DFT results

monoclinic CdMoO₂(PO₄) (space group P2₁/c) by BSE on r2SCAN => O K-edge linear dichroism 1.31 Mb, BSE depth of the lowest-energy O K-edge XAS peak below the CBM 1.5 eV
cubic CaSc₂Se₄ (space group Fd3̄m) by HSE06 => calculated minimum direct band gap 2.62 eV